DFT results

CsNa2Fe3(P2O7)2Cl (C2/c, #15)
functional: r2SCAN+U shifted to the HSE06 gap
photon energy at which the direct absorption coefficient reaches 1 μm⁻¹: 5.52 eV
computed absorption onset energy minus bandgap: 1.28 eV
photon energy at which the direct absorption coefficient reaches 10 μm⁻¹: 6.07 eV
direct contribution to the absorption coefficient at 589 nm: 0.00 per μm
ideal solar cell efficiency η (thickness L = 0.5 μm, direct absorption): 0.0 %

LiLa2InS5 (Cmc21)
functional: DFT-r2SCAN
average Bader charge of Li: 0.90 e
average Bader charge of La: 1.95 e
average Bader charge of In: 1.35 e
average Bader charge of S: -1.23 e

K3NpO4 (P2/c, #13)
functional: DFT-r2SCAN
nearest-neighbour bond length d(Np–O): 2.05 Å
nearest-neighbour bond length d(K–O): 2.61 Å

Na2MnS3 (C2/m, #12)
functional: DFT-r2SCAN
electron DOS mass mde: 5.8 m_e
effective density of states in the conduction band at 300 K: 3.5e+20 cm^-3
E(next same-spin CB) − E(lowest CB): 0.11 eV
effective hole mass: 1.3 m_e
m*_DOS,h: 2.3 m_e
300 K effective density of valence-band states NV: 8.8e+19 cm^-3

Cu2CoSn3S8 (R-3m, #166)
functional: DFT-r2SCAN
average Bader volume per Cu atom: 14.6 Å³
average Bader volume per Co atom: 10.5 Å³
average Bader volume per Sn atom: 14.6 Å³
average Bader volume per S atom: 23.5 Å³

MoCr22C6 (Fm-3m, #225)
functional: DFT-r2SCAN
atomic volume: 10.6 Å3/atom

Sb (Pmma)
functional: r2SCAN+rVV10
width of the photon-energy range with hyperbolic dispersion: 0.00 eV
interband ε2 averaged over 800–2500 nm: 70

Y6CuAl2 (P42/mnm, #136)
functional: DFT-r2SCAN
Y 4d orbital occupancy per atom: 2.1
mean energy of the filled yttrium 4d states measured from the Fermi level: -1.39 eV
Cu 3d orbital occupancy per atom: 9.7
mean energy of the filled copper 3d states measured from the Fermi level: -3.21 eV
Al 3p orbital occupancy per atom: 2.5
mean energy of the filled aluminum 3p states measured from the Fermi level: -1.73 eV